DFT results

Crystal & Space group & Case & Functional & Remark & Result \\
\hline
Cr2MnPd9 & P4/mmm & Cu substituting for Pd (site 3 of 4), 1 in 36 & r2SCAN meta-GGA & - & ΔE$_{sub}$ 0.00 eV \\
(11-20) Al$_{2}$WO$_{6}$ surface & P-31m, trigonal & 7.2 Å thin film & PET-OMAD-S (machine-learned potential) & doubtful: the cell's symmetry or starting geometry may have kept it from a lower structure & E$_{surf}$ 1.49 J m-2 \\
(100) MgHf$_{2}$Ni$_{2}$ surface & P4/mbm, tetragonal & 14.4 Å thin film & MACE-MPA-0 (machine-learned potential) & - & E$_{surf}$ 1.65 J m-2 \\
Y2ScHf3Ir6 & Immm & - & MACE-MPA-0 (machine-learned potential) & doubtful: it relaxed to a cell whose proportions differ from the given one's by over 8% & shear modulus (VRH average) 23.20 GPa; E$_{VRH}$ 66.46 GPa; maximum phonon frequency at Γ (simulation cell) 262.2 cm⁻¹; formation energy referenced to the I4/mmm phases of ScHfIr$_{2}$ and YHfIr$_{2}$ 2.541 meV atom⁻¹; polycrystalline Poisson's ratio ν (Hill average) 0.432; longitudinal sound speed in the polycrystalline material 3.686 km s⁻¹ \\
Sc$_{3}$Au$_{2}$Ga$_{4}$ & C2/m, monoclinic & - & HSE12s & - & mean density of states in a window of roughly ±0.2 eV centred on E$_{F}$ 0.358 states/eV per atom \\
CaBiSe$_{2}$F & P4/nmm, tetragonal & - & r2SCAN+D3(BJ) & - & lattice constant a 4.031 Å; length of lattice vector c 14.46 Å; theoretical density 6.019 g/cm^3; mean distance to the closest neighbouring atom 2.589 Å; average distance from Bi to its 5 nearest neighbors 2.856 Å \\
BeCdSnPbAs4 & I-4 & - & HSE06 hybrid DFT & doubtful: it includes the strain energy of another functional's geometry & formation energy referenced to the I-42m phases of BeCdSn$_{2}$As$_{4}$ and BeCdPb$_{2}$As$_{4}$ 0.393 meV atom⁻¹ \\
MnSnSe4 & P2/m & - & rVV10 & - & formation energy -0.33 eV/atom \\